When gaseous Ir(MeCp)(C2H4)2 (name: bis(ethylene)(methylcyclopentadienyl)iridium) is calculated with G0W0@ωB97X-D3(BJ)//ωB97X-D3(BJ) (remark: not checked against measurements), the EB of occupied level 19 (numbered from the HOMO, degenerate levels grouped) is 15.8 eV, the EB of occupied level 20 (numbered from the HOMO, degenerate levels grouped) is 17.1 eV, the EB of occupied level 21 (numbered from the HOMO, degenerate levels grouped) is 17.9 eV, the EB of occupied level 22 (numbered from the HOMO, degenerate levels grouped) is 18.3 eV, the EB of occupied level 23 (numbered from the HOMO, degenerate levels grouped) is 18.6 eV and the EB of occupied level 24 (numbered from the HOMO, degenerate levels grouped) is 19.0 eV.
When gaseous TiCp(NMe2) (name: (cyclopentadienyl)(dimethylamido)titanium) is calculated with G0W0@ωB97X-D3(BJ)//ωB97X-D3(BJ) (remark: not checked against measurements), the EB of occupied level 19 (numbered from the HOMO, degenerate levels grouped) is 26.7 eV and the EB of occupied level 20 (numbered from the HOMO, degenerate levels grouped) is 26.8 eV.
When gaseous PtCl2(PMe3) (name: dichloro(trimethylphosphine)platinum) is calculated with G0W0@ωB97X-D3(BJ)//ωB97X-D3(BJ) (remark: not checked against measurements), the EB of occupied level 19 (numbered from the HOMO, degenerate levels grouped) is 23.5 eV, the EB of occupied level 20 (numbered from the HOMO, degenerate levels grouped) is 23.5 eV and the EB of occupied level 21 (numbered from the HOMO, degenerate levels grouped) is 25.7 eV.
When gaseous Hf(SiCl3)(NMe2)3 (name: tris(dimethylamido)(trichlorosilyl)hafnium) is calculated with G0W0@ωB97X-D3(BJ)//ωB97X-D3(BJ) (remark: not checked against measurements), the EB of occupied level 19 (numbered from the HOMO, degenerate levels grouped) is 23.1 eV, the EB of occupied level 20 (numbered from the HOMO, degenerate levels grouped) is 24.3 eV, the EB of occupied level 21 (numbered from the HOMO, degenerate levels grouped) is 25.3 eV and the EB of occupied level 22 (numbered from the HOMO, degenerate levels grouped) is 27.4 eV.